According to harmonic transition-state theory on r2SCAN+rVV10//rev-vdW-DF2, Ru(chd)(CO)$_3$* → Ru(cyclo[CH$_2$CHCHCHCHCH])(CO)$_3$* + H* on Ru(10$\bar{1}$5)/NH (5.9 NH per nm²) (1.69 nm² cell, chd: 1,3-cyclohexadiene) (remark: the same calculation in rev-vdW-DF2 missed its lab check on clean surfaces' barriers; the layer rearranges into a higher form than its reference, and a lower one may exist; an adsorbed state may be short-lived; the search may have missed a lower arrangement of the layer; DFT didn't follow the whole path; may be too fast, as any rise to the separated fragments isn't counted) has a lg(k$_{fwd}$/s⁻¹) at 200 °C of 0.0, a lg(k$_{fwd}$/s⁻¹) at 300 °C of 2.3 and a lg(k$_{fwd}$/s⁻¹) at 400 °C of 4.0.
At the harmonic transition-state theory on r2SCAN+rVV10//rev-vdW-DF2 level, the elementary step Al(CH$_3$)* → CH$_3$* + Al* on an Al-terminated NiAl(100) slab (remark: the same calculation in rev-vdW-DF2 missed its lab check on barriers; only an estimate, as no saddle converged) shows a lg(k$_{fwd}$/s⁻¹) at 200 °C of 3.0, a lg(k$_{fwd}$/s⁻¹) at 300 °C of 4.5, a lg(k$_{fwd}$/s⁻¹) at 400 °C of 5.5 and a 300 °C reverse rate constant per site at unit coverages, log10(k/s⁻¹) of 2.6.
According to harmonic transition-state theory on optB88-vdW//rev-vdW-DF2, the reaction MoH2Cp2* → MoH2(Cp)* + (Cp)* on Si-terminated tetragonal MoSi2(112) precovered with 7.3 H per nm² (periodic surface cell of 1.65 square nanometres) (remark: the same calculation in rev-vdW-DF2 missed its lab check on clean surfaces' barriers; the surface itself rearranges; the layer rearranges into a higher form than its reference, and a lower one may exist; DFT didn't follow the whole path; may be too fast, as any rise to the separated fragments isn't counted) has a lg(k$_{fwd}$/s⁻¹) at 200 °C of -11.3, a lg(k$_{fwd}$/s⁻¹) at 300 °C of -7.2, a lg(k$_{fwd}$/s⁻¹) at 400 °C of -4.3 and a log10 of the reactive sticking probability at 300 °C, assuming no blocking by the layer of -12.4.
According to harmonic transition-state theory on rev-vdW-DF2, the reaction H2O2* → 2 OH* on Rh(111) precovered with 3.0 CH2CHCH2 per nm² (1.01 nm² cell) (remark: this method missed its lab check on clean surfaces' barriers) has a lg(k$_{fwd}$/s⁻¹) at 200 °C of 13.0, a lg(k$_{fwd}$/s⁻¹) at 300 °C of 13.1, a lg(k$_{fwd}$/s⁻¹) at 400 °C of 13.1 and a 300 °C reverse rate constant per site at unit coverages, log10(k/s⁻¹) of -10.4.
At the harmonic transition-state theory on rev-vdW-DF2 level, HCl(ads) → Cl(ads) + H(ads) on NiSi$_2$(111) (Si termination) with 5.2 Cl nm⁻² preadsorbed (periodic surface cell of 1.15 square nanometres) (remark: this method missed its lab check on clean surfaces' barriers) shows a lg(k$_{fwd}$/s⁻¹) at 200 °C of 9.1, a lg(k$_{fwd}$/s⁻¹) at 300 °C of 9.7, a lg(k$_{fwd}$/s⁻¹) at 400 °C of 10.1 and a 300 °C reverse rate constant per site at unit coverages, log10(k/s⁻¹) of 2.7.
At the harmonic transition-state theory on RPBE//rev-vdW-DF2 level, H transfer from adsorbed SiH$_3$F to the Ni/Si-terminated NiSi(010) surface (unit cell with b < a < c) to give SiH$_2$F* and H* (remark: the barrier may be too low, as DFT didn't follow the whole path) shows a lg(k$_{fwd}$/s⁻¹) at 200 °C of 11.7, a lg(k$_{fwd}$/s⁻¹) at 300 °C of 12.0, a lg(k$_{fwd}$/s⁻¹) at 400 °C of 12.2 and a log10 of the probability of reaction per surface impingement from the gas at 300 °C of -2.2.
At the harmonic transition-state theory on rev-vdW-DF2 level, Hf(CH$_3$)* + H* → Hf* + CH$_4$* on Hf/N-terminated HfN(100) (remark: this method missed its lab check on barriers; the saddle is only one stage's, and another may be higher; a lower minimum lies just before the saddle; DFT didn't follow the whole path) shows a base-10 logarithm of the per-site forward rate constant in s⁻¹ at 200 °C and unit coverages of 1.1, a base-10 logarithm of the per-site forward rate constant in s⁻¹ at 300 °C and unit coverages of 3.3 and a base-10 logarithm of the per-site forward rate constant in s⁻¹ at 400 °C and unit coverages of 4.9.
According to harmonic transition-state theory on rev-vdW-DF2, the reaction iPr-amd* → CH3CH(CH3)NC(CH2)NCH(CH3)CH3* + H* on Co/Si-terminated CoSi2(110) (iPr-amd: N,N'-diisopropylacetamidinate) (remark: this method missed its lab check on barriers) has a lg(k$_{fwd}$/s⁻¹) at 200 °C of 3.8, a lg(k$_{fwd}$/s⁻¹) at 300 °C of 5.3, a lg(k$_{fwd}$/s⁻¹) at 400 °C of 6.4 and a 300 °C reverse rate constant per site at unit coverages, log10(k/s⁻¹) of 7.9.
At the harmonic transition-state theory on rev-vdW-DF2 level, the reaction SiClI* → SiCl* + I* on Si-terminated Mo5Si3(110) (remark: this method missed its lab check on barriers) shows a lg(k$_{fwd}$/s⁻¹) at 200 °C of 9.4, a lg(k$_{fwd}$/s⁻¹) at 300 °C of 9.9, a lg(k$_{fwd}$/s⁻¹) at 400 °C of 10.3 and a 300 °C reverse rate constant per site at unit coverages, log10(k/s⁻¹) of 4.4.
At the harmonic transition-state theory on r2SCAN+rVV10//rev-vdW-DF2 level, the reaction Ta(CH3O)(NH2)* + H* → Ta(NH2)* + CH3OH* on N-terminated ε-TaN(10-11) (remark: the same calculation in rev-vdW-DF2 missed its lab check on barriers; the saddle is only one stage's, and another may be higher; DFT didn't follow the whole path) shows a base-10 logarithm of the per-site forward rate constant in s⁻¹ at 200 °C and unit coverages of -21.4, a base-10 logarithm of the per-site forward rate constant in s⁻¹ at 300 °C and unit coverages of -15.3, a base-10 logarithm of the per-site forward rate constant in s⁻¹ at 400 °C and unit coverages of -11.1 and a 300 °C reverse rate constant per site at unit coverages, log10(k/s⁻¹) of 4.0.
At the harmonic transition-state theory on rev-vdW-DF2 level, the reaction HCl* → Cl* + H* on Al/Cu-terminated η2-CuAl(001) (axes b < c < a) (remark: this method missed its lab check on barriers) shows a lg(k$_{fwd}$/s⁻¹) at 200 °C of 12.4, a lg(k$_{fwd}$/s⁻¹) at 300 °C of 12.3, a lg(k$_{fwd}$/s⁻¹) at 400 °C of 12.3, a 300 °C reverse rate constant per site at unit coverages, log10(k/s⁻¹) of -1.6 and a log10 of the probability of reaction per surface impingement from the gas at 300 °C of -0.1.
According to harmonic transition-state theory on RPBE//rev-vdW-DF2, the reaction CHCCH* → CHCC* + H* on Al/Ru-terminated RuAl(110) has a lg(k$_{fwd}$/s⁻¹) at 200 °C of 7.4, a lg(k$_{fwd}$/s⁻¹) at 300 °C of 8.5, a lg(k$_{fwd}$/s⁻¹) at 400 °C of 9.3 and a 300 °C reverse rate constant per site at unit coverages, log10(k/s⁻¹) of 5.6.
At the harmonic transition-state theory on optB88-vdW//rev-vdW-DF2 level, *Al(CH$_2$CHCH$_2$)I → *AlI + *CH$_2$CHCH$_2$ on the Al-terminated (10$\bar{1}$1) facet of Ni$_2$Al$_3$ (remark: the same calculation in rev-vdW-DF2 missed its lab check on barriers) shows a lg(k$_{fwd}$/s⁻¹) at 200 °C of 5.4, a lg(k$_{fwd}$/s⁻¹) at 300 °C of 6.8, a lg(k$_{fwd}$/s⁻¹) at 400 °C of 7.9 and a 300 °C reverse rate constant per site at unit coverages, log10(k/s⁻¹) of 4.4.
According to harmonic transition-state theory on RPBE//rev-vdW-DF2, the elementary step *SiH$_3$CH$_3$ → *SiH$_2$CH$_3$ + *H on the Si/Ti-terminated (131) facet of TiSi$_2$ (C54 structure, a < b < c) has a lg(k$_{fwd}$/s⁻¹) at 200 °C of 12.1, a lg(k$_{fwd}$/s⁻¹) at 300 °C of 12.2, a lg(k$_{fwd}$/s⁻¹) at 400 °C of 12.2, a 300 °C reverse rate constant per site at unit coverages, log10(k/s⁻¹) of 7.2 and a log10 of the probability of reaction per surface impingement from the gas at 300 °C of -1.1.
According to harmonic transition-state theory on RPBE//rev-vdW-DF2, AlH$_3$F* → AlH$_2$F* + H* over the clean Al-terminated D023-ZrAl$_3$(110) surface (remark: the saddle is mainly another motion than the bond's breaking) has a lg(k$_{fwd}$/s⁻¹) at 200 °C of 12.8, a lg(k$_{fwd}$/s⁻¹) at 300 °C of 12.8, a lg(k$_{fwd}$/s⁻¹) at 400 °C of 12.8 and a 300 °C reverse rate constant per site at unit coverages, log10(k/s⁻¹) of 9.4.
According to harmonic transition-state theory on optB88-vdW//rev-vdW-DF2, the reaction Si2Cl6* → SiCl2SiCl3* + Cl* on Ni-terminated δ-Ni2Si(100) (axes b < a < c) precovered with 13.4 Si per nm² (1.05 nm² cell) (remark: the same calculation in rev-vdW-DF2 missed its lab check on clean surfaces' barriers; the saddle is mainly another motion than the bond's breaking; may be too fast, as any rise to the separated fragments isn't counted) has a lg(k$_{fwd}$/s⁻¹) at 200 °C of 7.2, a lg(k$_{fwd}$/s⁻¹) at 300 °C of 8.0, a lg(k$_{fwd}$/s⁻¹) at 400 °C of 8.6 and a log10 of the probability of reaction per surface impingement from the gas at 300 °C of -2.7.
According to harmonic transition-state theory on optB88-vdW//rev-vdW-DF2, the surface reaction CH$_2$C(O)CHCHCHCH(ads) + O(ads) → CH$_2$C(O)CHCHCHC(ads) + OH(ads) on Pt(111) (remark: the same calculation in rev-vdW-DF2 missed its lab check on barriers) has a base-10 logarithm of the per-site forward rate constant in s⁻¹ at 200 °C and unit coverages of -2.1, a base-10 logarithm of the per-site forward rate constant in s⁻¹ at 300 °C and unit coverages of 0.5, a base-10 logarithm of the per-site forward rate constant in s⁻¹ at 400 °C and unit coverages of 2.3 and a 300 °C reverse rate constant per site at unit coverages, log10(k/s⁻¹) of 2.1.
According to harmonic transition-state theory on optB88-vdW//rev-vdW-DF2, the reaction SiH$_3$CH$_3$* → SiH$_2$CH$_3$* + H* on Ru/Si-terminated CsCl-type RuSi(110) with 3.1 PF$_3$ per nm² preadsorbed (periodic surface cell of 0.97 square nanometres) (remark: the same calculation in rev-vdW-DF2 missed its lab check on clean surfaces' barriers; it may split as it lands) has a lg(k$_{fwd}$/s⁻¹) at 200 °C of 10.6, a lg(k$_{fwd}$/s⁻¹) at 300 °C of 11.1 and a lg(k$_{fwd}$/s⁻¹) at 400 °C of 11.4.
According to harmonic transition-state theory on optB88-vdW//rev-vdW-DF2, the loss of one H atom from adsorbed CH$_3$CH$_2$I to the Mo(110) surface, leaving CH$_3$CHI* and H*, at a N(CH$_3$)$_2$ precoverage of 4.5 per nm² (periodic surface cell of 1.12 square nanometres) (remark: the same calculation in rev-vdW-DF2 missed its lab check on clean surfaces' barriers; the program warned about an electronic state; the layer rearranges into a higher form than its reference, and a lower one may exist; may be too fast, as any rise to the separated fragments isn't counted; a reactant or product has no intact minimum; further bonds break past the saddle) has a lg(k$_{fwd}$/s⁻¹) at 200 °C of -8.6, a lg(k$_{fwd}$/s⁻¹) at 300 °C of -5.0 and a lg(k$_{fwd}$/s⁻¹) at 400 °C of -2.6.
At the harmonic transition-state theory on RPBE//rev-vdW-DF2 level, the reaction SiH2Cl2* → SiHCl2* + H* on Si-terminated NbSi2(10-12) precovered with 13.7 Si per nm² (1.53 nm² cell) (remark: the layer has a lower arrangement that the search missed; the surface itself rearranges; the reactant is unbound in this method, so this means little) shows a lg(k$_{fwd}$/s⁻¹) at 200 °C of 4.2, a lg(k$_{fwd}$/s⁻¹) at 300 °C of 5.5 and a lg(k$_{fwd}$/s⁻¹) at 400 °C of 6.4.
According to harmonic transition-state theory on RPBE//rev-vdW-DF2, the reaction Zr(MeCp)(CH3)* → Zr(CH3)* + (MeCp)* on Si-terminated ZrSi2(021) (axes c < a < b) (remark: no saddle was found on the path) has a lg(k$_{fwd}$/s⁻¹) at 200 °C of -2.0, a lg(k$_{fwd}$/s⁻¹) at 300 °C of 1.1, a lg(k$_{fwd}$/s⁻¹) at 400 °C of 3.3 and a 300 °C reverse rate constant per site at unit coverages, log10(k/s⁻¹) of 8.4.
At the harmonic transition-state theory on rev-vdW-DF2 level, the reaction Al(N(CH3)2)I2* → Al(N(CH3)2)I* + I* on Al/Cu-terminated θ-CuAl2(101) (remark: this method missed its lab check on barriers) shows a lg(k$_{fwd}$/s⁻¹) at 200 °C of 11.4, a lg(k$_{fwd}$/s⁻¹) at 300 °C of 11.6, a lg(k$_{fwd}$/s⁻¹) at 400 °C of 11.8, a 300 °C reverse rate constant per site at unit coverages, log10(k/s⁻¹) of 11.4 and a log10 of the probability of reaction per surface impingement from the gas at 300 °C of 0.0.
At the harmonic transition-state theory on rev-vdW-DF2 level, Co(CO)$_3$(NO)* → Co(CO)$_2$(NO)* + CO* over CoAl(110) terminated by Al and Co, H precoverage 4.4 nm⁻² (periodic surface cell of 0.91 square nanometres) (remark: this method missed its lab check on clean surfaces' barriers; may be too fast, as any rise to the separated fragments isn't counted) shows a lg(k$_{fwd}$/s⁻¹) at 200 °C of 10.3, a lg(k$_{fwd}$/s⁻¹) at 300 °C of 10.6, a lg(k$_{fwd}$/s⁻¹) at 400 °C of 10.9 and a log10 of the reactive sticking probability at 300 °C, assuming no blocking by the layer of 0.0.
According to harmonic transition-state theory on RPBE//rev-vdW-DF2, H$_2$* → 2 H* on Co/Si-terminated CoSi(100) with 8.5 Cl atoms per nm² preadsorbed (periodic surface cell of 1.17 square nanometres) (remark: the surface itself rearranges; the reactant is unbound in this method, so this means little) has a lg(k$_{fwd}$/s⁻¹) at 200 °C of 11.6, a lg(k$_{fwd}$/s⁻¹) at 300 °C of 11.8 and a lg(k$_{fwd}$/s⁻¹) at 400 °C of 12.0.